First-principles data

compound  symmetry  system  functional  remark  ionisation energy [eV]
BaNiO3  P63mc, hexagonal  (11-20) surface, 5.6 Å thick  r2SCAN  -  4.71
SrThBr6  -  S substituting for Br (next to 2 Th) in a sheet, 1 in 24  HISS  doubtful  7.82
PbTe2  Pa-3  (001) surface, 7.6 Å film  HSE06  -  4.71
Pb3CdSnTe5  Cm, monoclinic  (0 1 0) surface, 6.7 Å thick  PBEsol  -  4.59
NaAlSe2  I4/mcm  (100) surface, 11.3 Å film  PBEsol  -  6.08
Sr2CdO3  P-3m1, trigonal  (11-20) surface, 10.6 Å thick  r2SCAN+D4  -  3.80
Rb2MgHF3  -  (100) slab, thickness ≈ 10 Å, indexed as {100} in the underlying tetragonal cell  PBEsol  -  4.61
CuCdAlTe3  Cm, monoclinic  (0 1 0) surface, 4.3 Å thick  SOGGA  -  4.93
Mg3Hf2TiN6  C2/m  (100) surface, 6.6 Å film  r2SCAN+D3(BJ)+SOC  -  3.97
OsTe2  Pnnm, orthorhombic  (0 1 0) surface, 12.8 Å thick  r2SCAN+rVV10  -  4.89
KAsF6  C2/m, monoclinic  (0 0 1) surface, 12.6 Å thick  PBEsol  -  9.65
SrZn2F6  C2/m, monoclinic  (0 1 0) surface, 8.0 Å thick  HSE06  -  8.98